Simulation summary

crystal; functional; remark; activation barrier from the adsorbed reactant [eV]
surface reaction BHCl_ads → BCl_ads + H_ads on single-crystal Rh(111); RPBE//rev-vdW-DF2; the saddle is mainly another motion than the bond's breaking; 0.03